DFT results

At the r²SCAN level, a MoTa$_4$C$_4$(01$\bar{1}$3) slab (space group P3m1) shows a specific surface energy of 1.84 J/m².
According to r²SCAN, Er$_2$Na$_2$B$_2$SeO$_{10}$ (space group P2$_1$/c) has a formation enthalpy of -2.53 eV atom⁻¹.
According to r2SCAN, for the best-conducting or the mean polarisation, Co7Ni3 (space group Amm2) (remark: above a zero of ε1 at 6.51 eV that is too damped to count) has an E$_{pl}$ of the lowest plasmon mode (best-conducting or average polarization) of 12.16 eV.
According to r2SCAN+U, Ni4V2O9 (space group P-3c1) has a magnetic moment of 0.00 μB per atom.
At the r2SCAN+rVV10 level, a Ga$_2$GeS(1 0 3) slab (space group I$\bar{4}$2d) shows a specific surface energy of 0.90 J/m².
According to HSE, O3-type sodium thiochromite has a calculated lowest direct bandgap of 2.83 eV.
According to HSE06, on the structure from r2SCAN, Sc$_3$O$_4$Br (space group Cmcm) has an ion-clamped dielectric constant from the HSE06 hybrid functional of 4.11.
According to r²SCAN, Zr$_4$SiC$_2$ (space group P6$_3$/mmc) has a formation enthalpy of -0.77 eV atom⁻¹.
According to G₀W₀@r2SCAN, AlB2-type MgB2 (space group P6/mmm) has an excited-electron lifetime at 2 eV from one-shot GW of 6.8 fs, an inelastic mean free path of electrons at 2 eV from one-shot GW of 9.1 nm, an inelastic mean free path of electrons at 5 eV from one-shot GW of 2.65 nm, a hot-hole lifetime at 2 eV (G0W0) of 4.6 fs and a hot-hole inelastic mean free path λ$_h$ at 2 eV from one-shot GW of 3.9 nm.
At the r2SCAN+rVV10 level, Sb$_4$S$_5$ (space group P2$_1$) shows a modulus of rigidity of 6 GPa and a Young's modulus (Y) of 14 GPa.
According to r²SCAN, the (201) surface of YRhGa (space group Pnma) has a specific surface energy of 1.46 J/m².
At the r²SCAN level, SnPtLu (space group P$\bar{6}$2m) shows a volume per atom of 20.9 Å³/atom.
At the r²SCAN level, Ag8Al (space group P-31m) shows a density ρ of 9.64 g/cm³, an energy above the lowest-energy combination of other phases of 20 meV/atom, a cohesive energy E$_c$ of 2.96 eV atom⁻¹ and a DOS at the Fermi level of 0.28 per eV per atom.
According to the Boltzmann equation for a metal (r2SCAN, scaled by Ziman's formula, with PBEsol's spin-orbit correction), WV$_4$Ti (space group F$\bar{4}$3m) has an electrical resistivity due to phonon scattering at 77 K in the Ziman approximation, using r2SCAN with any correction for spin-orbit interaction of 17.27 micro-ohm cm.
At the r²SCAN level, Zn$_2$SrO$_3$ (space group Cmc2$_1$) shows a bulk elastic modulus of 113 GPa.
At the r²SCAN level, NiRh2Ga3 (space group P4/mmm) shows a formation enthalpy of -0.59 eV atom⁻¹.
According to r²SCAN, a chalcopyrite SnMgP$_2$(1 1 0) slab (remark: about 0.4 eV less on a face of like energy) has a semilocal ionization energy of 5.61 eV and an electron affinity χ from a semilocal functional of 3.82 eV.
At the phonons alone in r2SCAN, at 300 K level, In$_4$Na$_8$K (space group I4/mmm) shows an electron mean free path λ at 300 K (r2SCAN, with any SOC correction) of 10.1 nm and a phonon contribution to the electrical resistivity at 300 K at the r2SCAN level, with any spin-orbit coupling (SOC) correction included of 18.38 micro-ohm cm.
At the phonons at Γ and the response to a field (r2SCAN) level, Cu2MgSiS4 (space group Pmn21) shows an ε$_s$ (AMSET input) of 8.0 and an effective polar optical phonon energy of 46 meV.
According to HSE, Sr$_5$As$_3$O$_{12}$F (space group P6$_3$/m) has a calculated energy band gap of 6.10 eV.
According to r²SCAN, AlFe$_3$Er$_2$ (space group R$\bar{3}$m) has a density ρ of 8.69 g/cm³, an energy above the lowest-energy combination of other phases of 20 meV/atom and a DOS at the Fermi level of 0.70 per eV per atom.
According to r²SCAN, Nb$_3$P (space group I$\bar{4}$) has a ρ(300 K) for 8 nm × 8 nm wire (r2SCAN, SOC-corrected where applicable) of 253.7 micro-ohm cm, a τ$_{Drude}$ (300 K, r2SCAN, SOC-corrected where applicable) of 6.4 fs, an electrical resistivity due to phonon scattering at 77 K in the Ziman approximation, using r2SCAN with any correction for spin-orbit interaction of 37.22 micro-ohm cm, a plasma frequency ω$_p$ (r²SCAN, with any spin-orbit correction) of 1.71 eV, a d ln ρ$_e$-ph/dT at T = 300 K (r2SCAN, SOC-corrected where applicable) of 0.370 % per K and a resistivity along the most resistive direction divided by that along the least resistive (r²SCAN, any spin-orbit correction included) of 1.20.
At the r2SCAN, on the structure from HSEsol, of the electrons alone, at long wavelengths level, orthorhombic indium(II) sulfide shows a refractive index n (r2SCAN) of 2.836 and an optical birefringence from the r2SCAN functional of 0.421.
According to r2SCAN, from the optical spectrum, TiAl3C3 (space group P63/mmc) (wavelength: 633, thickness: 10) has an ω$_p$,intra of 3.74 eV.